{"compound": "3C-SiC", "space_group": "F-43m", "system": "wavelength: 589", "method": "HSE06 with independent particles", "absorption coefficient at 589 nm on HSE06's bands [per μm]": 0, "electronic permittivity by independent particles on HSE06's bands": 5.96, "measured": "electronic permittivity 6.5 (3C)"}